crystal; symmetry; system; method; electron affinity χ [eV]
AgGaTe2; P21/c; (010) surface, 8.2 Å film; PBEsol; 4.0